* Sc2Ti2O7 (space group Fd-3m, cubic): HSE06 calculated energy gap 4.0 eV
* Ca2InSbN4 (space group Pmn2_1, orthorhombic): Boltzmann equation in the hybrid HSE06 fractional contribution of the wave-like channel to κph at T = 300 K (BTE, HSE06 force constants) 1.05 %, max/min LTC anisotropy at 300 K (DFT-HSE06 + BTE) 1.87, κL along the lowest-κ direction at 300 K (HSE06, BTE) 12.55 W/(m K), mode-averaged phonon linewidth normalized by frequency at 300 K with the HSE06 hybrid functional 0.9 %, mean phonon thermal conductivity at 300 K from Boltzmann transport with the HSE06 hybrid functional 18.49 W/(m K)
* MoRu3 (space group P6_3/mmc, hexagonal): r2SCAN ΔEf -0.1 eV/atom
* Ni3Cu5 (space group R-3m): r2SCAN (remark: the magnetic order is undecided) magnetic moment 0.2 Bohr magnetons per atom